[r²SCAN+rVV10] hydroxylated α-Al2O3(0001), with 5.1 terminal OH and 5.1 bridging OH per nm², C atom (bonded to H and 2 C; one of 3 alike) of intact adsorbed pyridine, coverage 0.73 per nm² (remark: a bond of the surface opens): length of the C–H bond = 1.08 Å, lower end of the C–C bond-length range = 1.38 Å, maximum C–C bond length = 1.39 Å, height relative to the topmost heavy atom of the surface before adsorption = 1.9 Å
[PBEsol at r²SCAN's lattice] BN (#216), hydrogen–carbon complex (Hᵢ–C(B)), charge 0, C3v symmetry: length of the defect's C-H bond = 1.104 Å
[r²SCAN+rVV10] clean (0001) surface of ruthenium, C atom (bonded to H and C, and to 3 Ru of the surface) of intact adsorbed dicobalt hexacarbonyl tert-butylacetylene, coverage 0.63 per nm² (remark: partly dissociated, with a bond stretched by over 18%): length of the C–H bond = 1.18 Å, C–C bond length = 1.43 Å, smallest r(C–Ru) to a substrate atom = 2.07 Å, longest C–Ru(surf) bond length = 2.26 Å, height relative to the topmost heavy atom of the surface before adsorption = 1.6 Å
[r²SCAN+rVV10] hydroxylated cubic bixbyite In₂O₃(111) (3.4 bridging OH/nm²), C atom (in C12H33HfN4; bonded to 2 H, N and C; C-N 1.46 Å, C-C 1.52 Å; one of 2 alike) of reacted Hf(NEtMe)4 (turned into C12H33HfN4 (with H from the slab, on O)), coverage 0.56 per nm² (remark: other products may be lower): length of the C–H bond = 1.10 Å, height relative to the topmost heavy atom of the surface before adsorption = 2.3 Å
[r²SCAN+rVV10] OH-terminated m-ZrO₂(1̄11) (4.5 bridging OH nm⁻²), C atom (bonded to 3 H and Ga; C-Ga 1.98 Å) of intact adsorbed GaMe3, coverage 0.75 per nm² (remark: a bond of the surface opens): length of the C–H bond = 1.09 Å, height relative to the topmost heavy atom of the surface before adsorption = 3.4 Å
[r²SCAN+rVV10] bare Ge(100) slab with p(2×2) dimer buckling, C atom (in C2H5; bonded to 3 H and C; one of 2 alike) of the adsorbed product of the step ZnEt* → Zn* + Et* (earlier: ZnEt2 dissociates at its bond to Et), coverage 0.78 per nm² (remark: the product may have lower forms): length of the C–H bond = 1.09 Å, C–C bond length = 1.52 Å, height relative to the topmost heavy atom of the surface before adsorption = 1.4 Å
[r²SCAN+rVV10] α-cristobalite SiO2(101) with 4.9 single silanols per nm², C atom (bonded to 3 H and C; one of 3 alike) of intact adsorbed Al(OEt)3, coverage 0.61 per nm²: length of the C–H bond = 1.09 Å, C–C bond length = 1.51 Å, height relative to the topmost heavy atom of the surface before adsorption = 1.9 Å
[r²SCAN+rVV10] clean (0001) surface of cobalt, C atom (bonded to 2 H, C and S) of intact adsorbed BuSH, coverage 1.19 per nm² (remark: at best metastable, as a reacted form is lower): length of the C–H bond = 1.09 Å, C–C bond length = 1.52 Å, length of the C–S bond = 1.85 Å, height relative to the topmost heavy atom of the surface before adsorption = 3.2 Å
[r²SCAN+rVV10] Si₀.₅Ge₀.₅(100)-p(2×2) (clean, asymmetric-dimer model), C atom (in CH3In; bonded to 3 H and In) of reacted InMe3 (split into CH3In (on Ge and Si), CH3 (on Ge) and CH3 (on Si)), coverage 0.82 per nm² (remark: one random arrangement of the alloy; other products may be lower): length of the C–H bond = 1.09 Å, length of the C–In bond = 2.17 Å, height relative to the topmost heavy atom of the surface before adsorption = 2.4 Å
[r²SCAN+rVV10] bare (0001) face of beta-Si₃N₄, C atom (in C6H14NSi; bonded to 2 H and C, and to Si of the surface; C-C 1.58 Å, C-surface Si 1.88 Å) of reacted SiH3(NiPr2) (split into C6H14NSi (on N and Si), H (on Si) and 2 × H (on N)), coverage 0.67 per nm² (remark: the surface is metastable, as it has a lower form; other products may be lower): length of the C–H bond = 1.10 Å, height relative to the topmost heavy atom of the surface before adsorption = 1.5 Å
[r²SCAN+rVV10] clean (111) surface of palladium, C atom (bonded to H, 2 C and Ru, and to Pd of the surface) of intact adsorbed Ru(EtCp)2, coverage 0.95 per nm² (remark: partly dissociated, with a bond stretched by over 18%): length of the C–H bond = 1.10 Å, C–C bond length = 1.44 Å, length of the C–Ru bond = 2.32 Å, adsorbate–substrate bond distance d(C–Pd) = 2.42 Å, height relative to the topmost heavy atom of the surface before adsorption = 2.5 Å
[r²SCAN+rVV10] zinc-blende ZnS(110) with as many H₂S as top-layer Zn, one in three dissociated to SH and H, C atom (in C2H6S; bonded to 3 H and C) of reacted EtSH (bonded to the surface, from which H2S came loose), coverage 0.82 per nm² (remark: the surface is metastable, as it has a lower form; other products may be lower): length of the C–H bond = 1.09 Å, C–C bond length = 1.51 Å, height relative to the topmost heavy atom of the surface before adsorption = 2.5 Å
[r²SCAN+rVV10] β-Ga₂O₃(010), fluorinated to 2.9 nm⁻² terminal and 8.7 nm⁻² bridging F, C atom (in C3H9Si; bonded to 3 H and Si; one of 3 alike) of reacted SiMe3Cl (split into C3H9Si (on F) and Cl (on Ga)), coverage 0.73 per nm² (remark: the surface is metastable, as it has a lower form; other products may be lower): length of the C–H bond = 1.09 Å, length of the C–Si bond = 1.84 Å, height relative to the topmost heavy atom of the surface before adsorption = 2.2 Å
[r²SCAN+rVV10] clean (111) surface of copper, C atom (bonded to H, N and 2 C; one of 2 alike) of intact adsorbed (di-sec-butylamino)silane, coverage 1.14 per nm²: length of the C–H bond = 1.10 Å, length of the C–N bond = 1.48 Å, C–C bond length = 1.53 Å, height relative to the topmost heavy atom of the surface before adsorption = 3.2 Å
[r²SCAN+rVV10] Si(100)-2×1 surface saturated with H–Si–Si–OH dimers, all oriented the same way within a row, C atom (in a molecule with no bond to the surface; bonded to 3 H and Si; one of 3 alike) of intact adsorbed SiMe3(OEt), coverage 0.85 per nm² (remark: the surface is metastable, as it has a lower form): length of the C–H bond = 1.09 Å, length of the C–Si bond = 1.86 Å, height relative to the topmost heavy atom of the surface before adsorption = 3.2 Å
[r²SCAN+rVV10] HfO₂(1̄11) (monoclinic, hydroxylated, 2.3 terminal OH + 2.3 bridging OH + 2.3 H₂O per nm²), C atom (bonded to 3 H and Si; one of 3 alike) of intact adsorbed SiMe3Cl, coverage 0.76 per nm²: length of the C–H bond = 1.09 Å, length of the C–Si bond = 1.85 Å, height relative to the topmost heavy atom of the surface before adsorption = 3.1 Å
[r²SCAN+rVV10] ZnO(0001) (wurtzite, hydroxylated, 5.6 bridging OH/nm²), C atom (in C6H15InN; bonded to 2 H and 2 C) of the adsorbed product of the step O-H* + InMe2(dmp) → O-InMe(dmp)* + CH4 (dmp = 3-dimethylaminopropyl), coverage 0.92 per nm² (remark: the slab has an unscreened polarization field; the product may have lower forms): length of the C–H bond = 1.10 Å, lower end of the C–C bond-length range = 1.52 Å, maximum C–C bond length = 1.53 Å, height relative to the topmost heavy atom of the surface before adsorption = 1.7 Å
[r²SCAN+rVV10] bare, unpassivated (110) In₀.₅Ga₀.₅As, C atom (bonded to H and 2 C) of intact adsorbed acetylacetone (enol), coverage 0.69 per nm² (remark: the alloy is an ordered stand-in): length of the C–H bond = 1.08 Å, lower end of the C–C bond-length range = 1.38 Å, maximum C–C bond length = 1.41 Å, height relative to the topmost heavy atom of the surface before adsorption = 2.9 Å
[r²SCAN+rVV10] bare Ir(111), C atom (bonded to 2 H and 2 C; one of 5 alike) of intact adsorbed (1,5-cyclooctadiene)(ethylcyclopentadienyl)iridium, coverage 0.63 per nm² (remark: partly dissociated, with a bond stretched by over 18%): length of the C–H bond = 1.10 Å, C–C bond length = 1.52 Å, height relative to the topmost heavy atom of the surface before adsorption = 3.0 Å
[r²SCAN+rVV10] bare RuAl(110), C atom (bonded to H and 2 C, and to Al and Ru of the surface; one of 2 alike) of intact adsorbed (benzene)(1,3-cyclohexadiene)ruthenium, coverage 1.00 per nm² (remark: partly dissociated, with a bond stretched by over 18%; at best metastable, as a reacted form is lower): length of the C–H bond = 1.10 Å, lower end of the C–C bond-length range = 1.45 Å, maximum C–C bond length = 1.52 Å, adsorbate–substrate bond distance d(C–Al) = 2.22 Å, adsorbate–substrate bond distance d(C–Ru) = 2.28 Å, height relative to the topmost heavy atom of the surface before adsorption = 1.9 Å
[r²SCAN+rVV10] NiSi(010) (clean surface, Pnma indexing, b = shortest axis), C atom (bonded to 2 H and 2 C; one of 2 alike) of intact adsorbed BuSH, coverage 0.89 per nm² (remark: the thin slab distorts; the surface is metastable, as it has a lower form; at best metastable, as a reacted form is lower): length of the C–H bond = 1.10 Å, lower end of the C–C bond-length range = 1.52 Å, maximum C–C bond length = 1.53 Å, height relative to the topmost heavy atom of the surface before adsorption = 3.6 Å
[r²SCAN+rVV10] hydroxyl-terminated hexagonal La₂O₃(0001) with a surface OH density of 10.0 nm⁻², C atom (in C2H5Al; bonded to 3 H and C) of the adsorbed product of the step O-H* + O-AlEt2* → (O)2AlEt* + C2H6 (earlier: AlEt3 monomer binds at O-H and loses Et as C2H6), coverage 0.83 per nm² (remark: one of several forms of this termination; the surface is metastable, as it has a lower form; the product may have lower forms): length of the C–H bond = 1.10 Å, C–C bond length = 1.54 Å, height relative to the topmost heavy atom of the surface before adsorption = 2.4 Å
[r²SCAN+rVV10] OH-terminated anatase TiO₂(001) (4.7 terminal OH nm⁻²), C atom (in C7H18NSi, which has no bond to the surface; bonded to 2 H, N and C; one of 2 alike) of reacted trimethyl(pyrrolidino)silane (turned into C7H18NSi (with H from the slab, with no bond to the surface)), coverage 0.78 per nm² (remark: the real surface's full reconstruction is left out; other products may be lower): length of the C–H bond = 1.09 Å, length of the C–N bond = 1.51 Å, C–C bond length = 1.52 Å, height relative to the topmost heavy atom of the surface before adsorption = 2.3 Å
[r²SCAN+rVV10] a-InGaZnO₄ functionalized with OH at 6.9 groups/nm², C atom (in C8H19N2OW; bonded to 3 H and C; one of 6 alike) of the adsorbed product of the step O-W(NtBu)2(NMe2)* + H2O → O-W(NtBu)2(OH)* + HNMe2 (earlier: W(NtBu)2(NMe2)2 binds at O-H and loses NMe2 as HNMe2), coverage 0.86 per nm² (remark: one small patch, and a learned potential made the glass; the surface is metastable, as it has a lower form; the product may have lower forms): length of the C–H bond = 1.09 Å, C–C bond length = 1.53 Å, height relative to the topmost heavy atom of the surface before adsorption = 2.4 Å